First-principles data

According to r2SCAN, vacancy-assisted antimony migration in RuSi (ruthenium monosilicide) (Pm-3m) (Si-site substitutional–vacancy pair, vacancy also on the Si site) (remark: not checked against measurements; activation energies built on it missed their lab check) has a migration barrier (in all three dimensions) of 2.83 eV and a top of the highest hop in which the guest moves (above the lowest guest-vacancy pair) of 2.83 eV.
According to HSE06, a lanthanum-on-hafnium substitution paired with the hydrogen interstitial in ordered Hf0.5Zr0.5O2 (Pc) (polar orthorhombic phase, Hf and Zr in alternate (001) planes, charge +1, spin 1/2, about C1 symmetry, nucleus: La with 8 O at 2.30 to 2.94 Å and 1 H at 2.92 Å, part of the defect, 2.31 Å from the atom with the most spin) (remark: a lower, rearranged state exists) has a net spin on the atom (in its Voronoi cell) of 0.031 electrons, a net s spin on the atom (in its PAW sphere) of 0.004 electrons, a net p spin on the atom (in its PAW sphere) of 0.019 electrons, a net d spin on the atom (in its PAW sphere) of 0.006 electrons and a net f spin on the atom (in its PAW sphere) of 0.005 electrons.
At the DD-r2SCAN level, a chlorine-on-carbon substitution paired with a vanadium-on-silicon substitution in 4H-silicon carbide (P63mc) (on the hexagonal C and hexagonal Si sites, magnetic moment 2 μB in the 0 charge state and 3 μB in the -1 state, metastable configuration at charge 0) (remark: the spin is unsure; depends on the cell's size) shows a mass-weighted displacement ΔQ between the charge states (0/-1) of 1.01 amu^½ Å and a largest displacement of an atom between the charge states (0/-1) of 0.13 Å.
According to PBEsol on HSE06 geometries, a phosphorus-on-nitrogen substitution paired with the beryllium interstitial in GaN (gallium nitride) (charge +1, spin 1/2, about Cs symmetry, nucleus: Be with 2 N at 1.73 Å, 1 P at 2.09 Å and 5 Ga at 2.23 to 2.42 Å, part of the defect and with the most spin) (remark: this charge is never the stable one) has an isotropic ⁹Be hyperfine coupling a of -49.4 MHz, an axial ⁹Be hyperfine coupling b (A∥ = a + 2b) of -2.99 MHz, a quadrupole coupling eQVzz/h of ⁹Be of 0.46 MHz and a net spin on the atom (in its Voronoi cell) of 0.232 electrons.
At the PBE0-D3(BJ)//ωB97X-D3(BJ) level, the protonolysis reaction SiH2F2(g) + H2(g) → SiH3F(g) + HF(g) shows a reaction enthalpy at 298 K of 131.4 kJ/mol.
According to RPBE//rev-vdW-DF2, the reaction Ir(EtCp)(cod)* + H* → Ir(cod)* + EtCpH* on Ir(100) (EtCpH: 1-ethylcyclopentadiene, cod: 1,5-cyclooctadiene) (remark: this method puts whole depositions too far uphill) has a reaction energy (each species adsorbed separately) of -2.63 eV.
At the PBEsol on HSE06 geometries level, Ag on Al's site in wurtzite AlN (P63mc) (charge 0, spin 1, about C1 symmetry, nucleus: Al with 4 N at 1.88 to 1.90 Å, 4.59 Å from the atom with the most spin) shows a quadrupole coupling eQVzz/h of ²⁷Al of 3.12 MHz and a net spin on the atom (in its Voronoi cell) of 0.003 electrons.
According to optB86b-vdW, a parallel bilayer of H-WTe2 on GaS in AbbA CaC stacking (site order bottom to top, uppercase = anion, coherently strained layers) (remark: not checked against measurements) has an electrostatic potential step (vacuum above minus below) of 48.8 mV, an interlayer shear mode of rigid layers of 16.3 cm-1 and an interlayer breathing mode of rigid layers of 26.3 cm-1.
At the r2SCAN molecular dynamics level, one impact of a neutral 5 eV F atom on F-Si(100)(2×1) with one Si-F bond on each dimer atom (impinging normally, impact parameters 1.31 Å (Si, 2.5 Å below the top) and 0.63 Å (Si, 3.9 Å below the top), slab 0 K, depth below the host's uppermost atom, negative if above) (remark: one trajectory, not a mean) shows a kinetic energy of the projectile (at 1.2 fs) of 5.24 eV, a kinetic energy of the projectile (at 9.9 fs) of 5.26 eV, a kinetic energy of the projectile (at 18.5 fs) of 5.28 eV, a kinetic energy of the projectile (at 27 fs) of 5.40 eV, a kinetic energy of the projectile (at 35.4 fs) of 5.92 eV and a kinetic energy of the projectile (at 43.3 fs) of 6.83 eV.
At the r2SCAN level, a substrate-free layer, 0.74 nm thick, parallel to the (10-11) plane of VSi2 (vanadium disilicide) (P6222) (16 atomic planes, both surfaces truncated at the Si plane 0.60 Å above the next Si plane, current in the [1-210] direction at 300 K, site-projected within atomic spheres) (remark: magnetic here, unlike the bulk, perhaps spuriously; functionals differ widely on its moments) shows a share of the ballistic conductance (layer 1 from the top, Si) of 1.5 %, a share of the ballistic conductance (layer 2 from the top, Si) of 1.8 %, a share of the ballistic conductance (layer 3 from the top, Si) of 2.2 %, a share of the ballistic conductance (layer 4 from the top, V/Si) of 15.0 %, a share of the ballistic conductance (layer 5 from the top, V) of 14.7 % and a share of the ballistic conductance (layer 6 from the top, V/Si) of 15.4 %.
At the r2SCAN level, a beryllium-on-gallium substitution paired with a vacant antimony site in GaSb (gallium antimonide) (charge +2, C3v symmetry, atom: the defect's Be, with 3 Sb as neighbours) shows a single-atom (Einstein) wavenumber (stiffest axis, with all other atoms held) of 507 cm-1, a single-atom (Einstein) wavenumber (middle axis, with all other atoms held) of 507 cm-1 and a single-atom (Einstein) wavenumber (softest axis, with all other atoms held) of 261 cm-1.
At the r2SCAN on r2SCAN+rVV10 geometries level, an N atom (in C16H41HfN4; bonded to 2 C and Hf; one of 3 alike) of reacted Hf(NEt2)4 (turned into C16H41HfN4 (with H from the slab, on O)) on amorphous Al2O3 with 7.2 OH per nm² (coverage 0.45 per nm²) (remark: one small patch, and a learned potential made the glass; the surface is metastable, as it has a lower form; other products may be lower) shows a Bader charge of N (ground state) of -1.31 e, a Bader charge of N (with the core hole, counting its charge) of -1.20 e, an adsorbate's gain of Bader electrons with the core hole (which overstates the charge transfer) of 0.11 and a range of the initial-state N 1s shifts over the like atoms (highest less lowest) of 0.09 eV.
According to transition-state theory on r2SCAN+rVV10, one Kr atom in amorphous HfAl2O5 (at one cell's bottleneck, in a ring of 4 Al, 2 Hf and 6 O atoms, centred 1.14 Å from the nearest atom of the undisturbed glass, closest contact Kr to O 2.47 Å) (remark: not checked against measurements; a learned potential made the glass; bonds of the glass change; one of the path's saddles is unconfirmed, so the barrier may be too low; a lower path may be missing; uncertain by an order of magnitude or more; a real film may be far more permeable) has a log10 of the permeability in mol/(m s Pa) (that cell's, dilute gas, 25 °C) of -131.9, a log10 of the permeability in mol/(m s Pa) (that cell's, dilute gas, 200 °C) of -88.5 and a log10 of the permeability in mol/(m s Pa) (that cell's, dilute gas, 400 °C) of -66.6.
At the r2SCAN-D4/SMD//B3LYP-D4 level, aqueous-phase Zr–O bond breaking by the HF2⁻ anion in zirconium silicate modeled by the ZrF3-OSi(OH)3 cluster (explicit solvation by 3 further H2O, 1 mol dm⁻³ etchant, mechanism in which the metal first coordinates the new ligand) (remark: this method missed its lab check; in ωB97M-V/SMD it lies below a neighboring minimum, so is no barrier from that side; includes the metal's uptake of water; the metal may hold too few waters; forms with a further bridge, which can be much lower, were left out) shows a Gibbs energy of the third transition state relative to the separated reactants (H transfer, 25 °C) of -130.6 kJ/mol.
According to G0W0@ωB97X-D3(BJ)//ωB97X-D3(BJ), gaseous SnMe2(NMe2) (name: (dimethylamido)dimethyltin) (remark: not checked against measurements) has a binding energy of occupied level 19 (counted from the highest, with levels of like energy grouped) of 22.7 eV and a binding energy of occupied level 20 (counted from the highest, with levels of like energy grouped) of 27.1 eV.
At the PBEsol ΔSCF on r2SCAN+rVV10 geometries level, an N atom (in C12H29N3Ta; bonded to 2 C and Ta; one of 2 alike) of the adsorbed product of the step O-H* + Ta(NtBu)(NEt2)3 → O-Ta(NtBu)(NEt2)2* + HNEt2 on hydroxylated hexagonal La2O3(0001), with 10.0 OH per nm² (coverage 0.83 per nm²) (remark: not checked against measurements; one of several forms of this termination; the surface is metastable, as it has a lower form; the product may have lower forms; a little less sure, as it converged slowly) shows a core-level N 1s binding-energy shift (relative to N bonded to 2 C and Ta in gaseous Ta(NtBu)(NEt2)3) of -1.59 eV.